DFT results

Within RPBE ΔSCF on r2SCAN+rVV10 geometries, a surface Ir atom (bonded to 9 Ir, and to S of the adsorbate; 0.1 Å above the adsorbate-free surface's top heavy atom; one of 3 alike) beside reacted COS (split into CO (on Ir) and S (on Ir)) on bare Ir(111) (coverage 0.98 per nm²) (remark: its lab check passed, but had no case like this; other products may be lower) is found to have an Ir 4f7/2 binding energy (referenced to the Fermi level, calibrated to one measured line) of 60.53 eV and an Ir 4f7/2 relative binding energy (substrate line set to zero) of -0.28 eV.